Calculated properties

[rev-vdW-DF2//r²SCAN+rVV10] surface-fluorinated monoclinic ZrO2(-111) (F coverage: 18.0 atoms/nm²), reaction ZrI* + F* + HI(g) → ZrI2* + HF(g) at a top Zr atom (originally bonded to 6 F; already out on the surface, 6.4 Å from its lattice site), in a rebuilt form of the surface, 1.33 nm² cell (remark: not checked against measurements; a state may be metastable; the surface has many rebuilt forms, and lower ones may exist; the surface is metastable, as it has a lower form): reaction energy of the ligand's uptake = 0.40 eV
[rev-vdW-DF2//r²SCAN+rVV10] (-111) HfF4 surface, reaction HfCl* + F* + SiCl4(g) → HfCl2* + SiFCl3(g) at a top Hf atom (originally bonded to 6 F), 1.78 nm² cell (remark: not checked against measurements): reaction energy of the ligand's uptake = -0.25 eV
[HSE06-D3(BJ)//r²SCAN+rVV10] (110) CoF2 surface, reaction Co(CH3)* + F* + Al(CH3)3(g) → Co(CH3)2* + AlF(CH3)2(g) at a top Co atom (originally bonded to 5 F), 1.25 nm² cell (remark: not checked against measurements): reaction energy of the ligand's uptake = 0.60 eV
[HSE06-D3(BJ)//r²SCAN+rVV10] SnF4(001), reaction SnBr3* + F* + SiBr4(g) → SnBr4* + SiFBr3(g) at a top Sn atom (originally bonded to 6 F), 1.65 nm² cell (remark: not checked against measurements; a state may be metastable): reaction energy of the ligand's uptake = -0.58 eV
[ωB97M-V//r²SCAN+rVV10] AlF3 in amorphous form, reaction Al(CO)* + CO(g) → Al(CO)2* at a top Al atom (originally bonded to 5 F), 1.39 nm² cell (remark: not checked against measurements; a state may be metastable; one site of one small amorphous model): reaction energy of the ligand's uptake = 0.14 eV
[r²SCAN+rVV10] fluorinated rutile SnO2 (110) facet with 9.3 × 10¹⁴ F atoms/cm², reaction Sn* + N2H4(g) → Sn(N2H4)* at a top Sn atom (originally bonded to 5 O and 1 F), 1.29 nm² cell (remark: not checked against measurements; a state may be metastable; sensitive to the slab's thickness): reaction energy of the ligand's uptake = -1.22 eV
[ωB97M-V//r²SCAN+rVV10] chlorinated monoclinic HfO2(-111), with 9.2 Cl per nm², reaction Hf(NH2)3* + Cl* + NH3(g) → Hf(NH2)4* + HCl(g) at a top Hf atom (originally bonded to 4 O and 3 Cl), 1.31 nm² cell (remark: not checked against measurements; includes the strain of a crowded layer; may include a rearrangement of the surface): reaction energy of the ligand's uptake = 0.56 eV
[r²SCAN+rVV10] (10-14) MnCl2 surface, reaction Mn(NMe2)* + Cl* + HNMe2(g) → Mn(NMe2)2* + HCl(g) at a top Mn atom (originally bonded to 5 Cl), 1.58 nm² cell (remark: not checked against measurements): reaction energy of the ligand's uptake = 1.19 eV